Computed values

| crystal | case | theory | remark | stable charge with the Fermi level at the VBM of amorphous In3GaZn2O8 [e] | stable charge with the Fermi level at the CBM of amorphous In3GaZn2O8 [e] |
|---|---|---|---|---|---|
| Si_Hf near the a-HfO$_{2}$/a-In$_{3}$GaZn$_{2}$O$_{8}$ interface | a-HfO$_{2}$ side, 2.5 Å from interface 1, site with 8 O nearest neighbors | HISS | one site in one model; shallow levels aren't counted | 4 | 0.00 |